Computed values

[r2SCAN] ZrTa5C5H [Cm], no spin: density = 12.97 g/cm³, cohesive energy of the solid = 7.87 eV/atom, density of states at the Fermi level = 0.252 per eV per atom